DFT results

At the r2SCAN meta-GGA level, AgCuAsO4 (I-4) (+3% shear strain between [100] and [001]) shows a magnetic moment of 0.14 μ_B/atom.
At the r2SCAN meta-GGA level, monoclinic BiLaK₂Te₄ (P2/m, monoclinic) shows an average volume per atom of 38.3 Å³ per atom.